First-principles data

DFT (r2SCAN) run on WAlSe4 in Cmmm finished: theoretical density = 6.485 g/cm3, mean nearest-neighbour (NN) spacing = 2.480 angstrom, a-axis length = 8.354 angstrom, lattice parameter b = 8.931 angstrom, unit cell dimension c = 3.615 angstrom, average distance from the Se site to its 3 nearest neighbors = 2.528 angstrom
HISS run on rubidium lead cadmium telluride Rb2PbCd2Te4 in C2/m finished: theoretical E_gap = 2.04 eV
SOGGA11 run on Fe-In compound Fe5In in P-3m1 finished: total magnetic moment per atom = 1.98 Bohr magnetons per atom
r²SCAN+SOC run on A15 Ta3Sn, -3.6% equibiaxial strain in (001) finished: electronic density of states near the Fermi level (within about 0.2 eV) = 0.876 states/eV per atom, elastic strain energy = 56.19 meV per atom, mean in-plane stress σ_∥ (positive = tensile) = -15.14 GPa